{"formula": "Sr3CaCu2", "sg": "P4/mmm", "xc": "WC", "formation energy per atom [eV atom⁻¹]": 0.05}
{"formula": "La6InAgZn4", "sg": "I4/mmm", "case": "-1.2% uniaxial strain along [001]", "xc": "PET-OMat-S (machine-learned potential)", "average volume per atom [A^3/atom]": 27.6}
{"formula": "Ge₃Se₄O₂", "sg": "P1, no. 1", "case": "(010) biaxial strain, ε = +2.4%", "xc": "r²SCAN", "largest Ge–ligand distance in the first coordination shell [Å]": 1.787, "strain component in the direction normal to (010) [%]": -1.684}
{"formula": "AgBi₃O₆", "sg": "P2/m, no. 10", "xc": "LAK", "remark": "doubtful: it includes the strain energy of another functional's geometry", "formation energy per atom [eV atom⁻¹]": -1.03}
{"formula": "MnIrCoGe", "sg": "F4̄3m, no. 216", "xc": "SCAN", "density of electronic states g(E) within roughly 0.2 eV on either side of the Fermi level [states/eV per atom]": 0.255, "mean carrier speed at the Fermi energy [10⁵ m/s]": 5.846, "near-E_F spin polarization [%]": 87.87, "highest spin moment of any atom [μB]": 3.482}
{"formula": "RbLiSnCl₆", "sg": "P312, no. 149", "case": "(0001) biaxial strain, ε = +0.8%", "xc": "r²SCAN", "lowest optical phonon frequency at Γ (imaginary shown as negative) [1/cm]": 47.62}
{"formula": "Cd4S2SeTe", "sg": "I-4", "xc": "r²SCAN", "crystal density [g/cm3]": 5.253, "average nearest-neighbor distance ⟨d_NN⟩ [Å]": 2.601, "a-axis lattice constant [Å]": 6.115, "lattice parameter c [Å]": 12.18, "average of the 4 shortest interatomic distances from the Cd site [Å]": 2.648}
{"formula": "ZnIn3AsS4", "sg": "P1", "xc": "r²SCAN", "remark": "without LO-TO splitting", "ω_max(Γ) [1/cm]": 321}
{"formula": "wurtz-kesterite Ag₂ZnSiS₄", "case": "-2% axial strain in the [001] direction", "xc": "MACE-MPA-0 (machine-learned potential)", "lowest optical phonon frequency at Γ (imaginary shown as negative) [1/cm]": 29.56}
{"formula": "Ag₂HgSiS₄", "sg": "I4̄2m, no. 121", "xc": "MS1", "average volume per atom [A^3/atom]": 22.6}
{"formula": "In₂Ga₂Al₃As₇", "sg": "R3m, no. 160", "case": "keeping the In₂Ga₂Al₃P₇ lattice", "xc": "r²SCAN", "average nearest-neighbor distance ⟨d_NN⟩ [Å]": 2.392, "average of the 4 shortest interatomic distances from the As site [Å]": 2.425}
{"formula": "Ru₂As₃Bi", "sg": "Pm, no. 6", "xc": "PBEsol", "average volume per atom [A^3/atom]": 18.3}